{"formula": "YAgSi", "sg": "Pnma", "case": "(001) surface, 11.9 Å film", "xc": "WC", "DOS within ~0.2 eV of EF [states/eV per atom]": 0.363}
{"formula": "LaCoGe2", "case": "(001) film, about 8 Å thick, with Cu for the outermost Co", "xc": "PBEsol", "DOS within ~0.2 eV of EF [states/eV per atom]": 0.589}
{"formula": "V2Ru2Ga", "sg": "Cmcm", "case": "(010) surface, 10.6 Å film", "xc": "HSE06", "work function Φ [eV]": 5.13}
{"formula": "Mg2Pd3Sc", "sg": "P4/mmm", "case": "neutral Va_Pd (next to 8 Mg and 6 Pd), supercell of 48 atoms", "xc": "r2SCAN+D3(BJ)", "DOS within ~0.4 eV of EF [states/eV per atom]": 0.399}
{"formula": "AuBaRhSr3", "sg": "Pmm2", "xc": "r2SCAN", "remark": "doubtful: the cell and its end members may not have kept one structure", "energy of mixing ΔE_mix (reference states: Sr4RhAu and Ba4RhAu, both in space group P4/mmm) [meV per atom]": 2.329}
{"formula": "AsPSc2", "sg": "R-3m", "case": "(11-20) surface plane, 5.6-Å-thick slab", "xc": "HISS", "theoretical band gap [eV]": 0.00}
{"formula": "Hf3N", "sg": "P6322", "case": "neutral Ne interstitial, 24-atom cell, Hf-rich", "xc": "HSE06", "remark": "doubtful: it includes the strain energy of another functional's geometry", "defect formation enthalpy ΔHf [eV]": 5.30}
{"formula": "Cd3Zn2Se4Te", "sg": "Cm", "case": "neutral Cd vacancy (site 3 of 3), 30-atom cell, from the pure elements", "xc": "r2SCAN", "defect formation enthalpy ΔHf [eV]": 2.05}
{"formula": "La2PtSe", "sg": "R-3m", "case": "Cl substituting for Se, 1 in 7", "xc": "r2SCAN+SOC", "remark": "doubtful: it includes the strain energy of another functional's geometry", "substitutional energy [eV]": 0.15}
{"formula": "MoNbSe8Ti2", "sg": "P1", "case": "Bi_Se (site 1 of 4), on 1 of 32 sublattice sites", "xc": "rVV10", "DOS within ~0.4 eV of EF [states/eV per atom]": 0.617}
{"formula": "La3Al3Ga", "sg": "Imm2", "xc": "r2SCAN", "mass density [g cm⁻³]": 4.856, "mean nearest-neighbor separation [Å]": 2.873, "a-axis lattice constant [Å]": 4.358, "length of lattice vector b [Å]": 4.570, "cell parameter along the c axis [Å]": 19.48, "mean interatomic distance between gallium and its 2 nearest neighbouring atoms [Å]": 2.545}
{"formula": "Cu6Ni5", "sg": "C2/m", "xc": "r2SCAN+rVV10", "remark": "doubtful: it includes the strain energy of another functional's geometry", "formation energy [eV atom⁻¹]": 0.05}
{"formula": "CuPt3", "sg": "R-3m", "xc": "PBEsol", "DOS within ~0.2 eV of EF [states/eV per atom]": 1.218, "average Fermi velocity [10⁵ m/s]": 4.013}
{"formula": "Al2CuLiSe4", "sg": "I-42m", "case": "neutral Va_Li, 32-atom supercell, referenced to the pure elements", "xc": "vdW-DF2", "remark": "doubtful: it includes the strain energy of another functional's geometry", "defect formation enthalpy ΔHf [eV]": 2.16}
{"formula": "BaZnO2", "sg": "Pnma", "case": "(100) surface, 6.0 Å film", "xc": "r2SCAN", "valence band maximum below the vacuum level [eV]": 3.33}
{"formula": "β-Al9Mn3Si", "case": "Zn_Al (13-fold site), on 1 of 18 sublattice sites", "xc": "PBEsol+DMFT", "highest long-lived on-site d-electron moment in the paramagnetic (PM) phase [Bohr magnetons]": 0.977, "max. instantaneous d moment [Bohr magnetons]": 2.118}
{"formula": "TeTi5", "sg": "Cmmm", "case": "(100) surface plane, 4.0-Å-thick slab", "xc": "r2SCAN", "mean nearest-neighbor separation [Å]": 2.718, "extent of the slab's atomic coordinates along the surface normal [Å]": 2.934, "shortest nearest-neighbor distance [Å]": 2.667}
{"formula": "Ba2CaSe4Sr", "sg": "P2/m", "case": "S_Se (next to 3 Ba, 2 Ca and 1 Sr), on 1 of 24 sublattice sites", "xc": "r2SCAN+D3(BJ)-ATM", "theoretical largest Eg near the Fermi energy [eV]": 2.356, "theoretical energy gap between occupied and unoccupied states [eV]": 2.356}
{"formula": "Cl4Cs2I2Te", "sg": "I4/mmm", "xc": "RS-DDH", "strong-absorption onset (α = 10 μm⁻¹) [eV]": 3.717, "power reflection coefficient at 589 nm [%]": 12.52, "refractive index at a wavelength of 589 nm": 2.095, "k (589 nm)": 0.000, "refractive index at a wavelength of 193 nm": 1.578, "k (193 nm)": 1.048}
{"formula": "Ca3MgIn4", "sg": "P4/mmm", "case": "(110) surface, 10.5 Å film", "xc": "HSEsol", "remark": "doubtful: it includes the strain energy of another functional's geometry", "surface energy per unit area [J/m^2]": 0.65}
{"formula": "Hg2Zn3S3Se2", "sg": "R3m", "xc": "PBEsol", "theoretical energy gap between occupied and unoccupied states [eV]": 0.000}
{"formula": "InBiO4", "sg": "P2/c", "case": "Cl substituting for O (next to 2 Bi and 1 In), 1 in 16", "xc": "AM05", "theoretical largest Eg near the Fermi energy [eV]": 1.429, "theoretical energy gap between occupied and unoccupied states [eV]": 0.000}
{"formula": "BaGe3Pd", "case": "(100) thin film, ~9 Å thick, outermost Pd replaced by Rh", "xc": "HSE06", "theoretical band gap [eV]": 0.00}
{"formula": "AgAsIn2S2", "sg": "I-4m2", "case": "Se_As, on 1 of 5 sublattice sites", "xc": "PBEsol", "substitutional energy [eV]": -0.12}